PET-OMat-S+D3(BJ) (machine-learned potential) run on C2N2 [Pbca], -1% biaxial strain in the (001) plane finished: volume = 17.7 Å³ per atom